First-principles data

compound & space group & case & method & remark & result & expt. \\
\hline
zinc-blende ZnS & F-43m & Li on Zn's site & HSE06 + a hydrogenic model with r2SCAN's band mass & a lower state may be missing; the host's gap may be too narrow; not checked against measurements & E(0/1−) - E_VBM 0.17 eV; E_CBM - E(0/1−) 3.21 eV & ZnS (phase not stated): defect level above the valence band = 150 meV (for Li, acceptor) \\
Si on Se's site in free-standing monolayer 1T-SnSe2 & - & - & DFT-HSE06 & the carrier is lower when delocalised; the same atoms are lower as another defect; one charge is never the lowest in HSE06 (negative U); such values missed their lab check & E(0/1−) - E_VBM 2.05 eV; E_CBM - E(0/1−) -0.53 eV; absolute (0/-1) transition level (vacuum level = 0) -4.53 eV & - \\
theta-aluminium oxide & - & Hf_{Al} defect, 6-coordinate Al site, mean Al–O bond length 1.93 Å, spin-only moments 0 μB (charge +1) and 1 μB (charge 0) & DFT-HSE06 & - & E(1+/0) - E_VBM 5.66 eV; E_CBM - E(1+/0) 0.91 eV & - \\
F adatom on freestanding monolayer 2H-WS2 under 4% biaxial tensile strain & - & - & dielectric-dependent range-separated hybrid r2SCAN & such values missed their lab check & E(1+/0) - E_VBM 0.72 eV; E_CBM - E(1+/0) 1.18 eV; absolute (+1/0) transition level (vacuum level = 0) -5.44 eV; E(0/1−) - E_VBM 1.27 eV; E_CBM - E(0/1−) 0.64 eV; absolute (0/-1) transition level (vacuum level = 0) -4.90 eV & - \\
an extra Co atom in amorphous Ta2O5 & - & mean over cells' lowest sites & DD-PBE0 on r2SCAN geometries & not checked against measurements; a learned potential made the glass; charge or spin leaves the guest in some cells; an electronic state is unsure & E(1+/0) - E_VBM 4.71 eV & - \\
AlN (aluminium nitride) & - & Li_{Al}-Be_{Al}, charge-state-specific ground-state geometry & DFT-r2SCAN & the pair may not be bound; not checked against measurements & E(1−/2−) - E_VBM 1.17 eV; dε(-1/-2)/dP, referenced to the VBM 3 meV/GPa; d(EC − ET)/dp, -1/-2 level 39 meV/GPa & - \\
YAG (yttrium aluminium garnet) & #230 & Co_{Al} defect, Wyckoff 16a site, 6-fold coordinated by O, mean neighbour distance 1.92 Å & r2SCAN with HSE06 band edges & less sure for a partly filled d or f shell; a charge may not be stable; the carriers may be the host's own; the host's gap may be too narrow; this method missed its lab check & E(1−/2−) - E_VBM 6.14 eV; E_CBM - E(1−/2−) 0.11 eV & - \\
m-hafnium dioxide & - & Nb_{Hf}-C_{O}, charge-state-specific ground-state geometry & DD-r2SCAN & not checked against measurements & E(1−/2−) - E_VBM 5.42 eV; dε(-1/-2)/dP, referenced to the VBM 31 meV/GPa; d(EC − ET)/dp, -1/-2 level -23 meV/GPa & - \\
Si2CN4 (silicon carbodiimide nitride) & #41 & Ir_{C} defect & r2SCAN with HSE06 band edges & spin-orbit coupling matters here, and is left out; less sure for a partly filled d or f shell; a charge may not be stable; the carriers may be the host's own; the host's gap may be too narrow & E(2+/1+) - E_VBM 0.10 eV; E_CBM - E(2+/1+) 5.67 eV & - \\
normal spinel magnesium aluminium oxide & - & Hf_{Mg} defect & r2SCAN with HSE06 band edges & spin-orbit coupling matters here, and is left out; less sure for a partly filled d or f shell; the host's gap may be too narrow & E(1+/1−) - E_VBM 6.79 eV; E_CBM - E(1+/1−) 0.39 eV & - \\
HfSiO4 & I41/amd & Si on Hf's site next to a vacancy of O, in its lowest form at each charge & DFT-r2SCAN & its two charges lie on unlike sites or axes; not checked against measurements & E(2+/0) - E_VBM 2.88 eV; dε(+2/0)/dP, referenced to the VBM 7 meV/GPa; d(EC − ET)/dp, +2/0 level 18 meV/GPa & - \\
beta-gallia & #12 & H_{i}-Zr_{Ga}, charge-state-specific ground-state geometry & DFT-HSE06 & the pair may not be bound; not checked against measurements & E(2+/0) - E_VBM 3.80 eV; dε(+2/0)/dP, referenced to the VBM 2 meV/GPa; d(EC − ET)/dp, +2/0 level 44 meV/GPa & - \\
C_Se in free-standing puckered monolayer GeSe & - & - & DFT-HSE06 & a charge is only barely stable; such values missed their lab check & E(1−/2−) - E_VBM 1.81 eV; E_CBM - E(1−/2−) 0.10 eV; absolute (-1/-2) transition level (vacuum level = 0) -3.30 eV & - \\
MgO (magnesium monoxide) & - & Li_{Mg} defect, net spin moment: 1 μB for charge 0, 0 μB for charge -1 & DFT-HSE06 & - & E(0/1−) - E_VBM 0.38 eV; E_CBM - E(0/1−) 6.16 eV & MgO (Fm-3m): defect level above the valence band = 0.69 eV (single crystal, for Li, acceptor, Li on Mg site, thermal activation energy, thermally stimulated depolarisation) \\
stibnite antimony(III) sulfide & - & Ga_{Sb} defect, substitutional on Wyckoff letter c (multiplicity 4), sulfur coordination number 5, mean neighbour distance 2.70 Å & DD-RSH-CAM & a charge may not be stable; a lower state may be missing & E(0/2−) - E_VBM 1.58 eV; E_CBM - E(0/2−) 0.24 eV & - \\
ordered Mg0.5Zn0.5O & #26 & Gd_{Zn} defect, chemically ordered alloy & DD-RSH-CAM + a hydrogenic model with r2SCAN's band mass & the host's gap may be too wide; this method missed its lab check; 4f levels left out & E(1+/0) - E_VBM 5.65 eV; E_CBM - E(1+/0) 0.08 eV & - \\